DFT results

crystal, space group, system, theory, remark, theoretical band gap [eV]
CoHfSi (100) surface, P4/nmm, 11.1 Å thick film, HSE06, -, 0.00
As₂Ca (010) surface, P2₁/m, 5.7 Å thick film, r²SCAN, doubtful: the gap is so narrow that the bands may be crossed or inverted, 0.02